First-principles data

crystal & space group & functional & remark & result \\
\hline
PdAuAgCu & I-4m2 & PET-OMat-S (machine-learned potential) & - & Hill-averaged shear modulus GH 33.61 GPa; VRH-averaged elastic modulus E 92.79 GPa; second-order elastic constant C11 149.9 GPa; second-order elastic constant C12 120.9 GPa; second-order elastic constant C13 116.4 GPa; second-order elastic constant C33 156.1 GPa \\
La2PdIrGa4 & Amm2 & r2SCAN & - & lowest optical phonon frequency at Γ (imaginary shown as negative) 61.90 1/cm \\
Ta5W3N8 & C2/m & MACE-MPA-0 (machine-learned potential) & doubtful & ΔH_mix relative to WN (P63mc) and TaN (P63mc) -2.806 meV atom⁻¹ \\
NaLaLi2Cl6 & R3 & r2SCAN+rVV10 & - & E_form -2.4 eV per atom \\